Simulation summary

crystal & system & theory & remark & result \\
\hline
molybdenum-doped In$_{2}$O$_{3}$ (Ia-3) containing 9.5×10²⁰ cm⁻³ of substitutional Mo_In (3.12% of that sublattice) & r2SCAN cell dimensions of the dopant-free crystal, periodic neutral dopants on 6-coordinate sites with O ligands, local point group -3, spin-orbit effects excluded & LAK on r2SCAN geometries & not checked against measurements; another form is close in energy, and other methods may prefer it; dopant states pin the Fermi level, so the carrier count is an estimate & rigid-band Fermi level above the CBM of the pristine host at the same electron density 0.359 eV; rigid-band DOS at E$_{F}$ of the host at the same n-type carrier concentration 5.3e+20 per eV per cm³ \\
bulk InSb (F-43m) in which 3.12% of the antimony sites are occupied by sulfur (impurity density 4.5×10²⁰ cm⁻³) & non-SOC calculation, ordered array of charge-neutral dopants, undoped r2SCAN+rVV10 cell parameters & LAK on r2SCAN geometries & not checked against measurements; the sampled k-points may miss some valleys & E$_{F}$ − E$_{CBM}$ of the pure host at equal electron concentration with a homogeneous compensating background charge 0.859 eV \\
substitutionally W-doped Zn$_{2}$SnO$_{4}$ (P$_{4122}$) (12.5% of Sn sites, 1.5×10²¹ cm⁻³) & neutral dopants in a periodic supercell, undoped r2SCAN lattice parameters, without SOC & r²SCAN & not checked against measurements; dopant states pin the Fermi level, so the carrier count is an estimate & Fermi energy E$_{F}$ above the conduction-band minimum (CBM) 0.563 eV \\
Si3Ge (P-4m2) with P on 1.04% of the Si sites (3.8×10²⁰ cm⁻³) & ordered alloy, periodic array of neutral dopants, site beside 4 Si, at the undoped r2SCAN lattice, site symmetry -42m, no spin-orbit coupling & LAK on r2SCAN geometries & not checked against measurements; another form is close in energy, and other methods may prefer it & rigid-band Fermi level above the CBM of the pristine host at the same electron density 0.268 eV; rigid-band DOS at E$_{F}$ of the host at the same n-type carrier concentration 3.2e+21 per eV per cm³ \\
I-doped ZnTe (F-43m, 6.25% of Te sites substituted, 1.1×10²¹ cm⁻³) & non-SOC calculation, ordered array of charge-neutral dopants, undoped r2SCAN+rVV10 cell parameters & HSE06 on r2SCAN geometries & not checked against measurements; the sampled k-points may miss some valleys & E$_{F}$ − E$_{CBM}$ of the pure host at equal electron concentration with a homogeneous compensating background charge 0.724 eV \\
InAlP2 (P-4m2) with Te on 3.12% of the P sites (6.8×10²⁰ cm⁻³) & ordered alloy, periodic array of neutral dopants, at the undoped r2SCAN lattice, no spin-orbit coupling & TASK on r2SCAN geometries & not checked against measurements; the sampled k-points may miss some valleys & Fermi energy E$_{F}$ above the conduction-band minimum (CBM) 0.168 eV \\
BP (F-43m) with Si on 3.12% of the B sites (1.3×10²¹ cm⁻³) & periodic array of neutral dopants, at the undoped r2SCAN lattice, no spin-orbit coupling & LAK on r2SCAN geometries & not checked against measurements & rigid-band Fermi level above the CBM of the pristine host at the same electron density 0.296 eV; rigid-band DOS at E$_{F}$ of the host at the same n-type carrier concentration 6.9e+21 per eV per cm³ \\
rutile GeO$_{2}$ (P42/mnm) doped with F on 1.04% of the O sites (7.5×10²⁰ cm⁻³) & neutral dopants in a periodic supercell, undoped r2SCAN lattice parameters, without SOC & TASK on r2SCAN geometries & not checked against measurements & rigid-band Fermi level above the CBM of the pristine host at the same electron density 0.834 eV; rigid-band DOS at E$_{F}$ of the host at the same n-type carrier concentration 1.6e+21 per eV per cm³ \\
InGaZnO$_{4}$:La (R3m) at a doping concentration of 7.7×10²⁰ cm⁻³ (6.25% of Zn replaced) & crystal with separate Ga and Zn layers, neutral dopants in a periodic supercell, undoped r2SCAN lattice parameters, without SOC & r²SCAN & not checked against measurements & Fermi energy E$_{F}$ above the conduction-band minimum (CBM) 0.974 eV \\
cubic ZnS (F-43m) containing 1.6×10²¹ cm⁻³ substitutional Br on S sites (6.25% site fraction) & neutral dopants in a periodic supercell, undoped r2SCAN lattice parameters, without SOC & HSE06 on r2SCAN geometries & not checked against measurements; the Fermi level is uncertain; the sampled k-points may miss some valleys & Fermi energy E$_{F}$ above the conduction-band minimum (CBM) 1.251 eV \\
GaAlAs$_{2}$ (P-4m2) with a substitutional S concentration of 6.8×10²⁰/cm³ (3.12% of As lattice sites) & chemically ordered alloy, periodic neutral impurities, r2SCAN lattice of the undoped host, spin-orbit coupling neglected & LAK on r2SCAN geometries & not checked against measurements & rigid-band Fermi level above the CBM of the pristine host at the same electron density 0.391 eV; rigid-band DOS at E$_{F}$ of the host at the same n-type carrier concentration 5.3e+21 per eV per cm³ \\
MgZnO$_{2}$ (Pmc21) with 6.25% of the O sites occupied by H (2.6×10²¹ cm⁻³) & ordered alloy, periodic array of neutral dopants, site beside 2 Mg and 2 Zn, at the undoped r2SCAN lattice, site symmetry m, no spin-orbit coupling & LAK on r2SCAN geometries & not checked against measurements; another form is close in energy, and other methods may prefer it & E$_{F}$ − E$_{CBM}$ of the pure host at equal electron concentration with a homogeneous compensating background charge 1.561 eV \\